ZrO2 in the tetragonal P42/nmc phase with 12.5% cerium substitution on the cation sublattice, lattice-matched to the polar phase's (111) plane under +2% biaxial strain, own minimum-energy orientation, cation disorder from a single Zr28Ce4O64 SQS by LDA (remark: the same calculation in r2SCAN+rVV10 missed its lab check; the tetragonal cell is distorted, and is tetragonal only on average) => relative energy with respect to the ferroelectric Pca2_1 film -10.2 meV per formula unit